Calculated properties

- amorphous InGaZnO4 of low density (5.53 g/cm³), O atom (neighbours In at 2.08 Å (which has 4 O), In at 2.18 Å (5 O), In at 2.28 Å (6 O), In at 2.33 Å (5 O); 2.65 Å from the defect) at an O vacancy (charge +2; the missing O was bonded to 3 In and 1 Ga; nearest metals In at 1.7 Å, Ga at 2.5 Å, In at 2.5 Å, In at 2.6 Å and Zn at 3.0 Å): r2SCAN ΔSCF (remark: not checked against measurements; a learned potential made the glass; includes a lasting rearrangement of the glass; without the cell's charged background, about 0.2 eV higher per unit of positive charge) core-level O 1s binding-energy shift (relative to its element's mean in the defect-free film) -0.10 eV
- silicon (100)-(2×1) with a single hydrogen on each dimer atom, after adsorbing 5.1 HF per square nanometre, lateral cell area of 1.18 nm²: r2SCAN+rVV10 (remark: a rebuilt layer, which a real surface needn't reach) mean Bader charge (added H bonded to 1 Si) -0.66 e, mean H-Si bond length (added H bonded to 1 Si) 1.485 Å
- α-cristobalite SiO2(101) with 4.9 F per nm², ligand transfer F* + NbCl5 → Cl* + NbFCl4, which hands Cl to a top Si atom (originally bonded to 3 O and 1 F), 1.63 nm² cell: HSE06-D3(BJ)//r2SCAN+rVV10 (remark: r2SCAN+rVV10 missed its lab check on barriers; a higher saddle may lie on the way) activation barrier (from the adsorbed state) 1.10 eV, transition-state energy (relative to the separated reactants) 0.58 eV, reverse barrier (from the adsorbed products) 0.82 eV, overall barrier (largest rise from any state to a later one, desorption included) 1.10 eV
- clean (0001) facet of Ru, reaction HfCp2Cl2 → C10H9Cl2Hf* + H* (by C-H scission; HfCp2Cl2 = dichlorobis(cyclopentadienyl)hafnium) at a full inhibitor layer of aniline (bound by aniline → C6H6N* + ½ H2; 1.9 per nm²), lateral cell area: 1.57 nm²: optB88-vdW//r2SCAN+rVV10 (remark: not checked against measurements) transition-state energy (relative to the separated reactants) -0.41 eV, activation barrier (from the adsorbed state) 0.64 eV, shift of the transition-state energy by the inhibitor (inhibited less uninhibited surface, each at its best site) 0.97 eV, reaction energy (from the separated reactants to the adsorbed products) -0.83 eV